DFT results

## tetragonal SrNiAs (I41md)
DFT-r2SCAN results
colour CIELAB (L*): 73
colour CIELAB (a*): 2
colour CIELAB (b*): 14
colour CIELAB (C*): 14

## Cs3Pb2Cl9 (P-3m1)
DFT-HSE06 results
theoretical band gap with spin-orbit coupling: 0.00 eV

## monoclinic Y4GaSb (C2/c)
DFT-r2SCAN results
plasma frequency: 1.90 eV
rms Fermi velocity: 2.48 ×10⁵ m/s
resistivity times mean free path: 37.8 ×10⁻¹⁶ Ω m²
lowest plasma frequency: 1.32 eV
highest plasma frequency: 2.41 eV
resistivity times mean free path along best axis: 28.5 ×10⁻¹⁶ Ω m²

## trigonal LiTiTe2 (P-3m1)
DFT-r2SCAN results
magnetisation: 0.12 T
spin polarisation at Fermi level: 100 %

## orthorhombic C7NBrF4 (Pna21)
r²SCAN+rVV10 results
mean Bader basin volume (C): 8.7 Å³
mean Bader basin volume (N): 21.2 Å³
mean Bader basin volume (Br): 32.4 Å³
mean Bader basin volume (F): 15.2 Å³

## tetragonal Am4S7 (P-42m)
DFT-r2SCAN results
states at the Fermi level per eV per atom of its element (Am 6d): 0.097
states at the Fermi level per eV per atom of its element (Am 5f): 1.55
states at the Fermi level per eV per atom of its element (S 3p): 0.29

## hexagonal BaAg4Sn6 (P-6m2)
DFT-r2SCAN results
resistivity times mean free path along worst axis: 20.8 ×10⁻¹⁶ Ω m²

## BaTi6O11 (Cmc21)
r²SCAN+U results
energy above hull: 24 meV/atom
density: 4.69 g/cm³

## cubic WNi4Pd (F-43m)
DFT-r2SCAN results
absorption of a small sphere in water (400 to 700 nm): 11 μm²/μm³
absorption of a small sphere in water (700 to 1350 nm): 2.9 μm²/μm³

## monoclinic C6H8MnO4 (C2/c)
r²SCAN+rVV10 results
bulk over shear modulus: 2.63
longitudinal sound speed: 4.88 km/s
transverse sound speed: 2.45 km/s
mean sound speed: 2.75 km/s
Debye temperature: 388 K
minimum lattice thermal conductivity: 1.2 W/(m K)

## tetragonal Sc2ZrGa (P4/mmm)
DFT-r2SCAN results
energy of formation: -0.32 eV per atom

## orthorhombic BaPrAgSe2S (Cmcm)
r²SCAN+rVV10 results
remark: 4f levels left out
energy above hull: 0.0 meV/atom
density: 5.91 g/cm³

## BaRh5Si3 (Cmcm)
DFT-r2SCAN results
electrons per atom (filled shells, Ba 5p): 6.0
band centre from the Fermi level (filled shells, Ba 5p): -12.89 eV
electrons per atom (filled shells, Rh 4d): 8.4
band centre from the Fermi level (filled shells, Rh 4d): -2.66 eV
electrons per atom (filled shells, Si 3p): 2.7
band centre from the Fermi level (filled shells, Si 3p): -3.68 eV

## Gd3Pd6Sb5 (Pmmn)
DFT-r2SCAN results
mean Bader basin volume (Gd): 18.4 Å³
mean Bader basin volume (Pd): 20.1 Å³
mean Bader basin volume (Sb): 24.1 Å³

## Cu5Au (Cmmm)
DFT-r2SCAN results
unscreened plasma energy of free electrons: 8.15 eV
least unscreened plasma energy over polarisations: 7.95 eV
plasmonic quality −ε1/ε2 at 633 nm: 1.1
sunlight absorbed by an opaque piece: 21 %
daylight through a 10 nm film: 39 %
width of hyperbolic range: 0.00 eV

## rhombohedral TlTbSe2 (R-3m)
r²SCAN+rVV10 results
hole mass (in the ab plane): 0.43 m_e
hole mass (along c): 0.16 m_e

## monoclinic AuZn13 (C2/m)
DFT-r2SCAN results
nearest neighbours (Zn–Zn): 2.45 Å
nearest neighbours (Au–Zn): 2.64 Å

## hexagonal MoTeSe (P-6m2)
r²SCAN+rVV10 shifted to the HSE06 gap results
theoretical onset above band gap: 0.70 eV
onset of direct absorption at 10 per μm: 1.58 eV
direct absorption at 589 nm: 19 per μm
efficiency of an ideal solar cell 0.5 μm thick by direct absorption: 15.0 %

## monoclinic Y2Zn2InAl (Cm)
DFT-r2SCAN results
resistivity times mean free path along worst axis: 26.7 ×10⁻¹⁶ Ω m²
spin polarisation of current: 10 %

## BaTiNb2O8 (C2/m)
DFT-r2SCAN results
r2SCAN gap without the coupling: 3.38 eV

## monoclinic PbGe3Se4 (Pm)
r²SCAN+rVV10 results
mean Bader basin volume (Pb): 24.5 Å³
mean Bader basin volume (Ge): 20.2 Å³
mean Bader basin volume (Se): 28.2 Å³

## monoclinic Sr3NbV2O9 (P2)
r²SCAN+U results
mean Bader charge (Sr): 1.63 e
mean Bader charge (Nb): 2.80 e
mean Bader charge (V): 2.10 e
mean Bader charge (O): -1.32 e

## rhombohedral Sc3In3TiS8 (R-3m)
DFT-r2SCAN results
mean Bader basin volume (Sc): 10.1 Å³
mean Bader basin volume (In): 26.3 Å³
mean Bader basin volume (Ti): 9.1 Å³
mean Bader basin volume (S): 27.7 Å³

## triclinic C26H22O10 (P-1)
r²SCAN+rVV10 shifted to the HSE06 gap results
refractive index at long wavelengths: 1.73
electronic permittivity: 3.00
refractive index at 589 nm: 1.78
birefringence at long wavelengths: 0.212
birefringence at 589 nm: 0.235
Abbe number: 21